Computed values

Formula, System, Method, Remark, Result
"AlHMe2 adsorbed on hydroxylated monoclinic HfO2(-111), with 2.3 terminal OH and 2.3 bridging OH per nm²", "coverage 0.76 × 10¹⁴ cm⁻², molecular state", ωB97M-V//r²SCAN+rVV10, "not checked against measurements; counts from the monomer, though the vapour can be largely dimers; a bond of the surface opens", E_ads (negative for stable adsorption) -2.71 eV
SiH₂Cl₂ on the Si-terminated C49-TiSi₂(021) surface (a < c < b), -, optB88-vdW//rev-vdW-DF2, "the same calculation in rev-vdW-DF2 missed its lab check; some starts fell apart, so it may be short-lived", "adsorption energy (negative values indicate binding) -0.41 eV; formation energy taking HCl(g), SiH₄(g) and H₂(g) as reference states -2.06 eV"
"W(NtBu)2(NMe2)2 adsorbed on Si(111), with one H on each top Si atom", "coverage 0.65 × 10¹⁴ cm⁻², molecular state", ωB97M-V//r²SCAN+rVV10, not checked against measurements, E_ads (negative for stable adsorption) -0.73 eV
"benzene adsorbed on dried amorphous SiO2, with strained, exposed Si and 1.4 free OH per nm²", "coverage 0.69 × 10¹⁴ cm⁻², molecular state", r²SCAN+rVV10, "this method missed its lab check; one small patch, and a learned potential made the glass; the surface is metastable, as it has a lower form", E_ads (negative for stable adsorption) -0.68 eV
O₂(ads) on Cu(111), -, RPBE//rev-vdW-DF2, the same calculation in rev-vdW-DF2 missed its lab check, adsorption energy (negative values indicate binding) -0.18 eV; ΔE_form (ref. H₂O(g) and H₂(g)) 4.54 eV
adsorbed SiCl₄ on β-Si₃N₄(10-10) with surface densities of 4.5 nm⁻² NH₂ and 4.5 nm⁻² NH, "coverage 0.76 × 10¹⁴ cm⁻², molecular state", rev-vdW-DF2//r²SCAN+rVV10, not checked against measurements, E_ads (negative for stable adsorption) -0.74 eV
"CF/Ge(100)-p(2×2), clean surface with buckled dimers", "coverage 0.78 × 10¹⁴ cm⁻², molecular state", ωB97M-V//r²SCAN+rVV10, "the same calculation in r2SCAN+rVV10 missed its lab check; at best metastable, as a reacted form is lower in r2SCAN+rVV10", E_ads (negative for stable adsorption) -2.10 eV
"iPrOH adsorbed on hydroxylated monoclinic ZrO2(-111), with 4.5 bridging OH per nm²", "coverage 0.75 per nm², intact", ωB97M-V//r²SCAN+rVV10, not checked against measurements; a bond of the surface opens, E_ads (negative for stable adsorption) -1.37 eV